Within PBEsol+U, NaY2OsO6 [#14] is found to have a highest polar longitudinal frequency of 700 cm-1.
Within r²SCAN+U and HSE06, VP2O6 [#15] is found to have a highest polar longitudinal frequency of 1355 cm-1.
La3CoSiS7 [#173] was studied in r²SCAN and HSE06, where its highest polar longitudinal frequency equals 571 cm-1.
Within r²SCAN and r²SCAN+rVV10, Sb4Se3S3 [Pmc21] is found to have a highest polar longitudinal frequency of 312 cm-1.
NiTiTaO6 [#102] was studied in r²SCAN+U and HSE06, where its highest polar longitudinal frequency equals 798 cm-1.
SnGeSiO6 [#149] was studied in DFT (r2SCAN), where its highest polar longitudinal frequency equals 852 cm-1.
NiAsO4 [#109] was studied in r²SCAN+U and HSE06, where its highest polar longitudinal frequency equals 784 cm-1.
CoAl2Cr3S8 [#160] was studied in r²SCAN and HSE06, where its highest polar longitudinal frequency equals 456 cm-1.